Within HSE06 on r2SCAN+rVV10 geometries, cation-anion co-doped bulk Al0.67Sc0.33N in the graphite-like hexagonal phase (sheets held planar, Zn replacing 2.08% of cations and O replacing 2.08% of anions) (stress-free, one quasi-random Al31Sc16ZnN47O cell) (remark: this method missed its lab check) is found to have a calculated bandgap energy (counting any defect levels) of 2.79 eV.
Within HSE06 on r2SCAN+rVV10 geometries, ZrO2:Ce (Pca2₁, Ce on 12.5% of cation sites) ((111) film at +2% biaxial strain, one quasi-random Zr28Ce4O64 cell, lowest unconstrained path found for polarization reversal in 32 formula units) is found to have a calculated bandgap energy (at the transition state) of 3.91 eV.
the perovskite phase of KTaO3 ((110) film at 0% biaxial strain, space group Pm-3m) was studied in HSE06 on r2SCAN+rVV10 geometries (remark: not checked against measurements), where its calculated bandgap energy equals 3.58 eV.
Within HSE06 on r2SCAN+rVV10 geometries, sphalerite-type AlN with Sr and Ge occupying 4.17% and 4.17% of the cation sublattice, respectively (stress-free, one quasi-random Al44Sr2Ge2N48 cell) (remark: this method missed its lab check) is found to have a calculated bandgap energy (counting any defect levels) of 3.02 eV.
the antipolar Pbca phase of ZrO2 with 3.12% of anion sites occupied by N and 1.56% of O sites left vacant for charge compensation (clamped to the polar phase's (111) plane at -2% biaxial strain, in its own lowest orientation, Zr32O61N2 cell) was studied in HSE06 on r2SCAN+rVV10 geometries (remark: not checked against measurements), where its calculated bandgap energy (counting any defect levels) equals 4.48 eV.
an anatase TiO2 supercell of 16 formula units with 1 B and 1 Ta substituting for Ti (lowest arrangement found, stress-free, space group P1) was studied in HSE06 on r2SCAN+rVV10 geometries (remark: not checked against measurements), where its calculated bandgap energy equals 3.76 eV.
Within HSE06 on r2SCAN+rVV10 geometries, sphalerite-type AlN with Zn and Sn occupying 25% and 25% of the cation sublattice, respectively (stress-free, one quasi-random Al24Zn12Sn12N48 cell) (remark: this method missed its lab check) is found to have a calculated bandgap energy (counting any defect levels) of 1.79 eV.
perovskite CaTiO3 with 6 Ca replaced by Nd and 6 Ti by Al in a supercell of 8 formula units (one quasi-random cell, stress-free, space group Pm) was studied in DD-PBE0 on r2SCAN+rVV10 geometries (remark: not checked against measurements; 4f levels left out), where its calculated bandgap energy equals 4.83 eV.
ZrO2 (polar orthorhombic, No. 29) doped with Al on 3.12% of cation sites and Cl on 1.56% of anion sites (stress-free, one quasi-random Zr31AlO63Cl cell, uniform polarization reversal with oxygen crossing the cation planes, through Pbcm) was studied in HSE06 on r2SCAN+rVV10 geometries, where its calculated bandgap energy (at the transition state) equals 5.34 eV.
Within HSE06 on r2SCAN+rVV10 geometries, polar orthorhombic (Pca21) Hf0.5Zr0.5O2 with Ce on 12.5% of the cation sites ((001) film at +2% biaxial strain, one quasi-random Hf14Zr14Ce4O64 cell, uniform polarization reversal with the polar and spacer layers swapping roles) is found to have a calculated bandgap energy (at the transition state) of 3.87 eV.
Within HSE06 on r2SCAN+rVV10 geometries, antipolar orthorhombic (Pbca) ZrO2 with N on 3.12% of the anion sites and F on 3.12% of the anion sites (stress-free, Zr32O60N2F2 cell) (remark: not checked against measurements) is found to have a calculated bandgap energy (counting any defect levels) of 4.99 eV.
Within DFT (PBEsol), antipolar orthorhombic (Pbca) ZrO2 (clamped to the polar phase's (101) plane at 0% biaxial strain, in its own lowest orientation) (remark: not checked against measurements) is found to have a calculated bandgap energy of 3.78 eV.
Within HSE06 on r2SCAN+rVV10 geometries, polar orthorhombic (Pca21) Hf0.5Zr0.5O2 with Pr on 6.25% of the cation sites and compensating vacancies on 1.56% of the O sites (stress-free, one quasi-random Hf15Zr15Pr2O63 cell, uniform polarization reversal with the polar and spacer layers swapping roles) (remark: the band's highest image may be no saddle; another path to the same state is lower; 4f levels left out) is found to have a calculated bandgap energy (at the transition state) of 4.96 eV.
Within DFT-LDA, a MgO/BeO superlattice (rock salt, (111) orientation) (4 and 2 cation planes in turn, stress-free, space group P21/m) (remark: not checked against measurements) is found to have a calculated bandgap energy of 5.26 eV.
wurtzite ZnS with Ca on 8.33% of the cation sites (stress-free, one quasi-random Zn44Ca4S48 cell) was studied in HSE06 hybrid DFT (remark: this method missed its lab check), where its calculated bandgap energy (counting any defect levels) equals 3.36 eV.
Within DD-PBE0 on r2SCAN+rVV10 geometries, perovskite CaTiO3 with 6 Ca replaced by Ba and 6 Ti by Zr in a supercell of 8 formula units (one quasi-random cell, stress-free, space group P1) (remark: not checked against measurements) is found to have a calculated bandgap energy of 4.75 eV.
a TiO2/GeO2 superlattice (anatase structure, (100) orientation) (3 and 1 cation planes in turn, stress-free, space group Pmma) was studied in DFT (PBEsol) (remark: not checked against measurements), where its calculated bandgap energy equals 2.15 eV.
Within HSE06 on r2SCAN+rVV10 geometries, antipolar orthorhombic (Pbca) HfO2 doped with 6.25 cat.% Gd, charge-compensated by oxygen vacancies on 1.56% of the O sites (clamped to the polar phase's (111) plane at 0% biaxial strain, in its own lowest orientation, one quasi-random Hf30Gd2O63 cell) (remark: not checked against measurements; 4f levels left out) is found to have a calculated bandgap energy (counting any defect levels) of 5.58 eV.
Within HSE06 on r2SCAN+rVV10 geometries, two GaSe-type InTe layers stacked antiparallel in the AbbA BaaB sequence (sites lettered from the bottom, anions in capitals) (remark: not checked against measurements) is found to have a calculated bandgap energy of 1.70 eV.
Ti-site co-substituted CaTiO3 perovskite (1 In + 1 Ta, 8-f.u. cell) (lowest arrangement found, stress-free, space group P1) was studied in DFT-LDA (remark: not checked against measurements), where its calculated bandgap energy equals 2.15 eV.
Within DFT-LDA, antipolar orthorhombic (Pbca) HfO2 doped with 6.25 cat.% Y, charge-compensated by oxygen vacancies on 1.56% of the O sites (clamped to the polar phase's (001) plane at -2% biaxial strain, in its own lowest orientation, one quasi-random Hf30Y2O63 cell) (remark: not checked against measurements) is found to have a calculated bandgap energy (counting any defect levels) of 3.82 eV.
perovskite BaZrO3 with 1 Ga for Zr and 1 interstitial H in 8 formula units (lowest arrangement found, stress-free, space group Pm) was studied in HSE06 on r2SCAN+rVV10 geometries (remark: not checked against measurements; its symmetry isn't settled), where its calculated bandgap energy equals 4.70 eV.
P42/nmc tetragonal Hf0.5Zr0.5O2 containing 6.25% barium and 12.5% niobium on the metal sites (stress-free, one quasi-random Hf13Zr13Nb4Ba2O64 cell) was studied in r2SCAN meta-GGA (remark: not checked against measurements; the tetragonal cell is distorted, and is tetragonal only on average), where its calculated bandgap energy (counting any defect levels) equals 3.43 eV.
antipolar orthorhombic (Pbca) ZrO2 with Sr on 6.25% of the cation sites and Mo on 6.25% of the cation sites (stress-free, one quasi-random Zr28Sr2Mo2O64 cell) was studied in DFT (PBEsol) (remark: not checked against measurements), where its calculated bandgap energy (counting any defect levels) equals 1.83 eV.